Q: What does PBEsol on HSE06 geometries give for B_Ga–V_Ga in cubic gallium monoarsenide (charge -2, spin 1/2, about Cs symmetry, nucleus: As with 1 B at 2.16 Å and 3 Ga at 2.49 Å, 3.48 Å from the atom with the most spin)?
A: The CQ(⁷⁵As) is 26.5 MHz and the Voronoi atomic spin population ρ is 0.032 electrons.